Calculated properties

1. monoclinic HfO2 (P21/c), indium-sulfur pair (InHf–SO), charge 0, spin 1/2, on the O site with 3 Hf at a mean 2.08 Å, about C1 symmetry, nucleus: Hf with 6 O at 2.07 to 2.19 Å and 1 S at 2.46 Å, 2.46 Å from the atom with the most spin: HSE06 (remark: this charge is never the stable one) net unpaired spin inside the atomic Voronoi polyhedron 0.000 electrons, site-projected net spin of p character (PAW sphere) -0.001 electrons, d-orbital spin population in the atom's PAW sphere -0.002 electrons
2. 4H-SiC (P63mc), scandium at the silicon position neighboring vanadium at the silicon position, 4H polytype, charge -1, spin 1/2, on the quasi-cubic site of Si and the quasi-cubic site of Si, about C1 symmetry, nucleus: Si with 4 C at 1.87 to 1.90 Å, 3.05 Å from the atom with the most spin, mean of 2 alike: PBEsol on HSE06 geometries net unpaired spin inside the atomic Voronoi polyhedron 0.011 electrons
3. rutile GeO2 (P42/mnm), Y on Ge's site, charge +1, spin 1, about C2v symmetry, nucleus: Y with 8 O at 2.04 to 2.85 Å, part of the defect, 2.32 Å from the atom with the most spin: PBEsol on HSE06 geometries (remark: not a gapped ground state in this method) net unpaired spin inside the atomic Voronoi polyhedron -0.008 electrons
4. zircon-type HfSiO4, lanthanum-hydrogen pair (La_Hf–H_i), charge -1, spin 1/2, about C1 symmetry, nucleus: Hf with 8 O at 2.10 to 2.40 Å, 4.07 Å from the atom with the most spin: HSE06 (remark: this charge is never the stable one) net unpaired spin inside the atomic Voronoi polyhedron 0.010 electrons, PAW-sphere s spin population of the atom 0.001 electrons, site-projected net spin of p character (PAW sphere) 0.001 electrons, d-orbital spin population in the atom's PAW sphere 0.010 electrons
5. Ge, silicon-hydrogen pair (Si_Ge–H_i), at the measured lattice, charge 0, spin 1/2, about C3v symmetry, nucleus: Ge with 4 Ge at 2.43 to 2.45 Å, 6.65 Å from the atom with the most spin, mean of 3 alike: DD-PBE0 on HSE06 geometries (remark: this charge is never the stable one; probably depends on the cell's size) net unpaired spin inside the atomic Voronoi polyhedron 0.009 electrons
6. HfZrO4 (Pc), aluminum-tungsten pair (AlZr–WHf), polar orthorhombic phase, Hf and Zr in alternate (001) planes, charge 0, spin 1/2, about C1 symmetry, nucleus: Zr with 7 O at 2.03 to 2.31 Å, 3.45 Å from the atom with the most spin: HSE06 net unpaired spin inside the atomic Voronoi polyhedron 0.001 electrons, PAW-sphere s spin population of the atom 0.001 electrons
7. AlN, silicon-zinc pair (SiAl–ZnAl), charge +1, spin 1/2, about C1 symmetry, nucleus: Si with 4 N at 1.74 to 1.79 Å, part of the defect, 3.76 Å from the atom with the most spin: HSE06 net unpaired spin inside the atomic Voronoi polyhedron 0.000 electrons
8. β-Si3N4 (P63/m), hafnium-magnesium pair (HfSi–MgSi), charge -1, spin 1/2, about Cs symmetry, nucleus: Si with 4 N at 1.69 to 1.72 Å, 1.69 Å from the atom with the most spin: PBEsol on HSE06 geometries net unpaired spin inside the atomic Voronoi polyhedron 0.010 electrons